| crystal | symmetry | system | theory | remark | result | expt. |
|---|---|---|---|---|---|---|
| Al2O3 (100) | No. 15 | - | r2SCAN meta-GGA | - | surface energy 1.64 J/m² | Al2O3 (phase not stated): mean surface energy 0.905 J/m² (face) |
| CaScMg7Sn | Amm2 | - | r2SCAN meta-GGA | - | formation energy -0.18 eV per atom | - |
| Hg2TiTe4 | I-4 | (101) surface | r2SCAN+rVV10 | perhaps lowered by a distortion | surface energy 0.30 J/m² | - |
| LiY4AlSi2 | No. 140 | - | r2SCAN meta-GGA | - | shear modulus 37 GPa; Young's modulus 93 GPa | - |
| bixbyite Y2O3 | - | - | an estimate of Ce³⁺'s light (r2SCAN+U ΔSCF and a learned potential's force constants) | - | estimated Stokes shift of Ce³⁺ 0.45 eV; estimated width of each of Ce³⁺'s two emission bands at 300 K 291 meV | - |
| SrBeSi | P63/mmc | (11-24) surface | r2SCAN meta-GGA | - | surface energy 0.99 J/m² | - |
| Na2SiO3 | No. 36 | - | HSE06 hybrid DFT | - | calculated band gap 5.75 eV | - |
| Ge2O3 | No. 148 | - | HSE06 hybrid DFT | - | calculated least direct gap 4.53 eV; calculated band gap with spin-orbit coupling 4.16 eV | - |
| K3BiO | Cm | - | HSE06 hybrid DFT | - | calculated least direct gap 1.25 eV; calculated band gap with spin-orbit coupling 0.82 eV | - |
| Mg23ZnSb4As4N8 | No. 123 | - | r2SCAN meta-GGA | - | formation energy -0.79 eV per atom | - |
| Sb3AsS6 | Pmc21 | - | r2SCAN+rVV10 | - | volume 24.0 Å³ per atom | - |
| Zn2Hf4N3 | No. 194 | - | r2SCAN meta-GGA | - | bulk modulus 175 GPa | - |